Computed values

formula & symmetry & case & functional & remark & result \\
\hline
Ba1 Cs2 I4 & C2/m & - & PBEsol & - & volume 50.1 Å³ per atom \\
In5AlAs4Sb2 & P1 & neutral As-on-In antisite (site 1 of 5), 24-atom cell, from the pure elements & PBEsol & - & defect formation energy 1.48 eV \\
Bi1 Mg2 O6 Rh1 & R3 & neutral interstitial Bi, 40-atom simulation cell & PBEsol & - & density of states within about 0.4 eV of the Fermi level 0.331 states/eV per atom \\
copper molybdate-III & - & Pd substitutional on Cu, sublattice concentration 1/4 & HSE06 & not the ground state; doubtful: it includes the strain energy of another functional's geometry & substitution energy 0.81 eV \\